Computed values

According to DD-PBE0 on HSE06 geometries, Rh in an interstitial position in Si (charge 0, spin 1/2, about C2v symmetry, nucleus: Si with 4 Si at 2.35 to 2.36 Å, 4.44 Å from the atom with the most spin, mean of 4 alike) (remark: sensitive to the k-mesh) has a local spin population from Voronoi analysis of 0.015 electrons.

According to PBEsol on HSE06 geometries, a missing Si atom in zinc-blende SiGe (an ordered alloy, charge -3, spin 1/2, about C2v symmetry, nucleus: Si with 4 Ge at 2.40 to 2.44 Å, 4.47 Å from the atom with the most spin, mean of 4 alike) has a local spin population from Voronoi analysis of 0.010 electrons.

At the PBEsol on HSE06 geometries level, Si-site Mn in β-Si₃N₄ (charge -1, spin 2, about Cs symmetry, nucleus: Si with 4 N at 1.67 to 1.75 Å, 3.08 Å from the atom with the most spin, mean of 4 alike) shows a local spin population from Voronoi analysis of 0.021 electrons.

At the r²SCAN on HSE06 geometries level, As-site F in GaAs (charge +1, spin 1/2, about Cs symmetry, nucleus: Ga with 4 As at 2.45 to 2.47 Å, 4.06 Å from the atom with the most spin) (remark: this charge is never the stable one) shows a local spin population from Voronoi analysis of 0.021 electrons.

According to PBEsol on HSE06 geometries, Si-site P next to Si-site B in alpha-quartz SiO₂ (charge -1, spin 1/2, about C1 symmetry, nucleus: Si with 4 O at 1.60 to 1.63 Å, 3.13 Å from the atom with the most spin) (remark: this charge is never the stable one) has a local spin population from Voronoi analysis of 0.011 electrons.

According to PBEsol on HSE06 geometries, Ti on Si's site next to a vacancy of Si in 4H-SiC [P63mc] (4H polytype, charge -2, spin 1, on the hexagonal site of Si and the quasi-cubic site of Si, about Cs symmetry, nucleus: Ti with 4 C at 1.85 to 2.10 Å, part of the defect, 4.4 Å from the atom with the most spin) has a local spin population from Voronoi analysis of 0.001 electrons.

According to PBEsol on HSE06 geometries, Fe in an interstitial position in GaN (charge +1, spin 3/2, about C3v symmetry, nucleus: Ga with 4 N at 1.92 to 2.01 Å and 1 Fe at 2.53 Å, 2.53 Å from the atom with the most spin, mean of 3 alike) has a local spin population from Voronoi analysis of 0.001 electrons.

At the r²SCAN on HSE06 geometries level, Ti on Hf's site in monoclinic HfO2 [P21/c] (charge -2, spin 1, about C1 symmetry, nucleus: Hf with 7 O at 2.06 to 2.25 Å, 4.02 Å from the atom with the most spin) shows a local spin population from Voronoi analysis of 0.006 electrons.